Calculated properties

We ran RPBE on C GB diffusion in bcc Nb (along the Σ3(111)[1-10] STGB) (remark: the same calculation in r2SCAN missed its lab check; a lower structure of the clean boundary exists) and found that its energy change on segregation from the lowest-energy site in bulk Nb (negative if energetically favourable) is -0.49 eV.